DFT results

PBE0-D3(BJ) run on gas-phase reaction Sb(NEtMe)3 + H2O → Sb(NEtMe)2(OH) + HNEtMe (remark: not checked against measurements) finished: enthalpy change of the reaction at 298 K = -24.7 kJ/mol, reaction entropy at 298 K and 1 bar = 41 J/(mol K)
transition-state theory on optB88-vdW//r2SCAN+rVV10 run on bare W(110), bis(ethylbenzene)molybdenum adsorbed on a full inhibitor layer of ethanol (bound by EtOH → C2H5O* + ½ H2; 6.7 per nm²), 1.48 nm² cell (remark: not checked against measurements; with estimated vibrations) finished: Arrhenius parameter E_a of molecular desorption at 250 °C = 0.83 eV, log10 k_des (k_des in s⁻¹) for desorption of the intact molecule at 150 °C = 8.5, log10 k_des (k_des in s⁻¹) for desorption of the intact molecule at 250 °C = 10.4, log10 k_des (k_des in s⁻¹) for desorption of the intact molecule at 350 °C = 11.7
PBE0-D3(BJ)//ωB97X-D3(BJ) run on gaseous RhCl2(NH2)⁺, doublet, cation of: amidodichlororhodium finished: quartet–doublet electronic energy gap (E_Q − E_D) = 0.33 eV
PBE0-D3(BJ)/SMD//B3LYP-D4 with no outer waters run on aqueous conversion of [TiO(CH4N2O)(OH)2(H2O)2] (distorted octahedral, singlet, ligand bound by 1 carbonyl O) to [TiO(CH4N2O)(OH)2] (tetrahedral, singlet, ligand bound by 1 carbonyl O), balanced by liquid water; ligand, in any protonation state: urea (remark: not checked against measurements) finished: ΔG° at 25 °C = -14.5 kJ/mol
PBE0-D3(BJ)//ωB97X-D3(BJ) run on formation of the ZnF⁺/I⁻ ion pair in electron collisions with free ZnFI molecules (remark: not checked against measurements) finished: reaction threshold energy from thermochemistry at 0 K = 9.76 eV
r2SCAN+rVV10//rev-vdW-DF2 run on the reaction Mo(acac)* + O* → Mo* + CH3C(O)2CHC(CH3)O* on Mo(110), acac: acetylacetonate (remark: the same calculation in rev-vdW-DF2 missed its lab check; only an estimate, as no saddle converged) finished: reaction barrier referenced to the separately adsorbed reactants = 1.35 eV
transition-state theory on optB88-vdW//r2SCAN+rVV10 run on clean Ru(0001) surface, reaction [C5H14NSi]* + CoCp(CO)2 → C5H5* + [C5H14NSi]Co(CO)2* (CoCp(CO)2 = dicarbonyl(cyclopentadienyl)cobalt) at a full inhibitor layer of (dimethylamino)trimethylsilane (bound by SiMe3(NMe2) → SiC5H14N* + ½ H2; 1.9 per nm²), 10 Pa gas pressure, 1.57 nm² cell (remark: not checked against measurements; from a constrained structure, not a true saddle; with estimated vibrations) finished: log10 of the site-normalised net rate (s⁻¹) at 150 °C, parallel reactions not considered = -23.8, log10 of the site-normalised net rate (s⁻¹) at 250 °C, parallel reactions not considered = -19.7, log10 of the site-normalised net rate (s⁻¹) at 350 °C, parallel reactions not considered = -18.3
rev-vdW-DF2 run on SiH2N(C(CH3)(NCH3))(CH3) adsorbed on Ni-terminated δ-Ni2Si(100) (axes b < a < c) finished: q_Bader(ads) = -0.05 e, change in work function due to adsorption of one adsorbate per 1.05 nm² = -1.40 eV, largest harmonic frequency of the adsorbed species = 3078 cm-1
r2SCAN on r2SCAN+rVV10 geometries run on CoSi2(111) (bare, Si-Co-Si termination), N atom (in C2CoNO3; bonded to O and Co) of reacted Co(CO)3(NO) (split into C2CoNO3 (on Co and Si) and CO (on Co)), θ = 0.91 nm⁻² (remark: other products may be lower) finished: ground-state Bader charge of N = 0.25 e, QTAIM charge of N in the presence of the core hole, including the hole's charge = -0.33 e, gain in QTAIM electron population of the adsorbate due to the core hole (exaggerates the charge transfer) = 0.96
transition-state theory on r2SCAN+rVV10 run on pristine TiN(100), reaction IiPr → C9H15N2* + H* (by C-H scission, with the H going to the surface's N; IiPr = 1,3-diisopropylimidazol-2-ylidene), 10 Pa gas pressure, 1.16 nm² cell (remark: this method missed its lab check on sticking probabilities; crowded by its periodic images; with estimated vibrations) finished: log10 A (s⁻¹), reaction from the adsorbed state, 250 °C = 12.2, common logarithm of the forward reaction rate coefficient (per second, from the adsorbed state) at 250 °C = 3.1
one-shot HSE06 on r2SCAN+rVV10 orbitals and geometries run on free-standing (101) slab of nonpolar orthorhombic (Pbcn) ZrO2 with 8 cation layers, orientation given for a 5.0 × 5.6 × 5.2 Å bulk cell, each surface carrying 2 adsorbed H2O per 41 Å² (remark: not checked against measurements; the Pbcn crystal isn't quite a minimum; it may have no barrier to the lower form; only metastable) finished: formation energy relative to monoclinic P21/c bulk and gas-phase H2O at 0 K = 189.3 meV per cation
r2SCAN-D4//ωB97X-D3(BJ) run on ionizing collision of an electron with a free CHClBr2 molecule producing CHClBr + Br⁺ + 2e finished: reaction threshold energy from thermochemistry at 0 K = 14.19 eV
ωB97X-D3(BJ) run on gaseous GeH2(OH)⁻, singlet, anion of: dihydrido(hydroxo)germanium finished: zero-point energy = 0.702 eV, lowest harmonic wavenumber ν̃_min = 298 cm-1, harmonic wavenumber of the highest-frequency mode = 3899 cm-1
B3LYP-D4/C-PCM run on SiH(OH)2-GeH3 cluster model of SiGe in the second intermediate state of silicon–germanium bond scission by HF2⁻ in water, 3 further explicit waters, etchant at 1 mol/L, associative path; at this point: with the bond broken and a new group on the center finished: d(Si–Ge) for the bond to the leaving group = 4.318 Å, d(Si–F) of the new bond = 1.622 Å, entering group–reaction centre–leaving group bond angle = 136 degrees
PBE0-D3(BJ) run on gaseous Al(NCO)3 finished: r(Al-N) between the central atom and the ligand = 1.743 Å, partial charge on the central Al from IAO population analysis = 1.44 e, Bader charge of the central Al atom = 2.53 e
transition-state theory on HSE06-D3(BJ)//r2SCAN+rVV10 run on amorphous Si3N4 with 4.3×10¹⁴ cm⁻² NH2 and 4.3×10¹⁴ cm⁻² NH, reaction [C7H5O2]* + HfCl4 → Cl* + [C7H5O2]HfCl3 at a full inhibitor layer of benzoic acid (bound by PhCOOH + NH2* → C7H5O2* + NH3; 4.3 per nm²), 10 Pa gas pressure, 1.16 nm² cell (remark: not checked against measurements; a higher saddle may lie on the way; its edge-sharing tetrahedra may be unusually reactive; one patch of a glass that a learned potential made; the slab has a lower form; with estimated vibrations) finished: Arrhenius activation energy of the surface reaction starting from the adsorbed state at 250 °C = 2.69 eV, common logarithm of the forward reaction rate coefficient (per second, from the adsorbed state) at 250 °C = -15.1, log10 of the back-reaction rate constant in s⁻¹ at 250 °C = -3.3, log10 of the fraction of impinging molecules that react at 250 °C = -27.8
PBEsol run on titanium impurity at the Σ5 (310)[001] symmetric tilt boundary in fcc iridium, with 1.07 solute atoms per square nanometre (remark: the same calculation in r2SCAN missed its lab check) finished: segregation energy at the most stable site, relative to the most stable site in bulk Ir (negative = bound) = -0.22 eV
PBEsol ΔSCF on r2SCAN+rVV10 geometries run on pristine RuAl(110), C atom (bonded to 2 H, N and C; C-N 1.46 Å, C-C 1.52 Å) of intact adsorbed SiH3(NEt2), θ = 1.00 nm⁻² (remark: its lab check passed, but had no case like this; at best metastable, as a reacted form is lower) finished: C 1s BE (vs. E_F, one-point calibration to experiment) = 285.58 eV
one-shot HSE06 on r2SCAN+rVV10 orbitals and geometries run on isolated slab with 5 metal-atom layers built from bulk ferroelectric Pca21 HfO2 in the (111) orientation, polarization axis c, +1.5% applied biaxial strain, adsorbate-free (remark: this method missed its lab check; the k-mesh can miss a band edge) finished: E_vac − E_VBM(bulk) at the positive polar surface = 7.19 eV, bulk-referenced ionization potential of the negatively polarized surface = 9.00 eV
HSE06 on r2SCAN geometries run on InGaZnO4 with an amorphous structure, O atom (bonded to 2 In and 1 Ga; to 2 In and 2 Ga without the defect; 3.73 Å from the defect) at an O vacancy holding two H (charge +2; as one H on metal and a hydroxyl; the missing O was bonded to 2 In, 1 Ga and 1 Zn; nearest metals In at 2.0 Å, Zn at 2.1 Å, Ga at 2.3 Å, In at 2.8 Å and Zn at 3.2 Å) (remark: such values missed their lab check; a learned potential made the glass) finished: C_Q(¹⁷O) = 3.21 MHz
transition-state theory on r2SCAN+rVV10 run on a-SiO2 (4.1 OH/nm²), trimethylindium adsorbed, 10 Pa gas pressure, 1.45 nm² cell (remark: not checked against measurements; one patch of a glass that a learned potential made; the slab has a lower form) finished: base-10 logarithm of the equilibrium fractional coverage of the intact adsorbate at 250 °C, without reactions = -6.6
HSE06 on r2SCAN geometries run on amorphous phase of In-Ga-Zn-O with 2:1:3 cation stoichiometry, In atom (bonded to 5 O; to 6 O without the defect; 3.67 Å from the defect) at an O vacancy (charge +2; the missing O was bonded to 1 In and 2 Zn; nearest metals Zn at 2.2 Å, Zn at 2.3 Å, In at 2.4 Å, Zn at 3.1 Å and In at 3.1 Å) (remark: such values missed their lab check, which had only other elements; a learned potential made the glass) finished: ¹¹⁵In quadrupolar coupling constant C_Q = -174 MHz
r2SCAN+rVV10 run on (Al, F)-codoped HfO2 in the antipolar Pbca structure (6.25% cation and 3.12% anion substitution, respectively), zero pressure, one Hf30Al2O62F2 SQS (remark: not checked against measurements) finished: theoretical energy band gap (counting any defect levels) = 4.71 eV
ωB97M-V//r2SCAN+rVV10 run on CuI(110) slab, reaction Cu* + I* + TMEDA(g) → Cu vacancy + CuI(TMEDA)(g) (TMEDA = tetramethylethylenediamine) at a top Cu atom (originally bonded to 3 I), 1.52 nm^2 surface supercell (remark: not checked against measurements; includes a rearrangement of the surface; the vacancy's form may be peculiar to r2SCAN+rVV10) finished: energy of the overall reaction per atom removed = 1.89 eV
r2SCAN ΔSCF on r2SCAN+rVV10 geometries run on bare NiAl(110), C atom (bonded to 3 H and C; 4.0 Å above the adsorbate-free surface's top heavy atom) of intact adsorbed iPrOH, coverage 1.08 per nm² (remark: not checked against measurements; the hole is probably overscreened in this small cell; a charge-transfer final state, so the main line may lie higher) finished: core-level C 1s binding-energy shift (relative to C bonded to 3 H and C in gaseous iPrOH, after adding the adsorbate-free surface's work function) = 0.29 eV, final-state (screening) part of the C 1s shift (relative to C bonded to 3 H and C in gaseous iPrOH, after adding the adsorbate-free surface's work function) = -1.47 eV
r2SCAN+rVV10 run on Si(100)-(2×1), with one F on each dimer atom, etch step (*Si)CF3 + F2(g) → *SiF + CF4(g) (F2 breaking the last C-Si back bond; once the site has reacted with 2 F2; C in place of the reacting Si atom), 1.18 nm² cell (remark: may include the relief of strain in an etched pit) finished: product Si-F bond length (new bond) = 1.61 Å
PBE0-D3(BJ)//ωB97X-D3(BJ) run on gas-phase EI fragmentation pathway NbO2(OH) + e⁻ → [NbO2]⁺ + OH + 2e⁻ (remark: not checked against measurements) finished: reaction threshold energy from thermochemistry at 0 K = 12.70 eV
HSE06 run on monoclinic Al7N8Sc (No. 8), P_{Sc} center, chemically ordered alloy finished: P–N nearest-neighbour bond length for charge +2 = 1.68 Å, Δr(P) from the lattice site, q = +2 = 0.06 Å, P–N nearest-neighbour bond length for charge 0 = 1.76 Å, Δr(P) from the lattice site, q = 0 = 0.05 Å
r2SCAN-D4/SMD//B3LYP-D4 run on aqueous oxidation of the Si-H bond of Si(BH3⁻)(SiH3)(OH)-H (a cluster model of silicon with boron) by peracetic acid, microsolvated by 3 additional waters, 1 mol/L etchant, concerted oxidation (remark: this method missed its lab check; B3LYP-D4 and ωB97M-V disagree, so the saddle may be misplaced) finished: maximum Gibbs energy rise from the reactants or any minimum to a later transition state at 25 °C = 45.9 kJ/mol, log10 of the per-bond transition state theory rate in s⁻¹ at 25 °C in 1 M etchant = 4.8
PBEsol on HSE06 geometries run on SiO2/Si3N4 (model 2), Si dangling bond (backed by three N) (charge +1; 2.0 Å into the amorphous Si3N4 from the interface; nearest its centre are Si at 0.0 Å, N at 1.7 Å and N at 1.7 Å) in a stack (remark: atoms' shifts narrowly missed their lab check; one small model of the interface) finished: defect-induced initial-state Si 2p CLS of a single atom at 0.0 Å from the centre of the defect = 2.11 eV, defect-induced initial-state N 1s binding-energy shift for one atom 1.7 Å from the defect center (3rd highest value among 3 site types at that distance) = 1.05 eV, defect-induced initial-state N 1s binding-energy shift for one atom 1.7 Å from the defect center (2nd highest value among 3 site types at that distance) = 1.11 eV, defect-induced N 1s core-level binding energy shift (initial-state approximation, single atom at 1.7 Å from the defect centre, highest-valued of 3 groups there) = 1.24 eV, defect-induced initial-state O 1s CLS of a single atom at 1.8 Å from the centre of the defect = 2.28 eV, defect-induced initial-state Si 2p CLS of a single atom at 2.4 Å from the centre of the defect = 1.08 eV
r²SCAN run on (21-34) twin in hexagonal close-packed zirconium (remark: not checked against measurements) finished: ideal work of cleavage of the bulk crystal on the GB planes = 3.77 J/m2
r²SCAN run on interstitial C near the interface of SiO2 on the polar faces of 4H-SiC, 0.6 Å into the amorphous SiO2 from interface 2, the C face, (000-1), of 4H-SiC against SiO2, bonded to 1 C + 2 O at charge +2, bonded to 1 C + 1 H + 1 O + 1 Si at charge -2 (remark: one site in one model; includes a wider rearrangement of the stack; the defect moves or rebonds away from this site; the same calculation in HSE06 missed its lab check) finished: defect effective U parameter centered on charge state -1 = 0.22 eV